Computed values

r2SCAN + T-matrix and Boltzmann transport gives the Pt interstitial (Pt_i) in 4H-silicon carbide (4H polytype, neutral, averaged over directions) (remark: this method missed its lab check) a lattice thermal conductivity at 300 K for a defect concentration of 1 × 10¹⁷ cm⁻³ of 422 W/(m K), a phonon thermal conductivity at 300 K and a defect density of 1 × 10¹⁸ cm⁻³ of 381 W/(m K), a kL (300 K, defect conc. 1e19 cm⁻³) of 251 W/(m K) and a lattice contribution to the thermal conductivity at 300 K with 1 × 10²⁰ defects per cm³ of 95.3 W/(m K).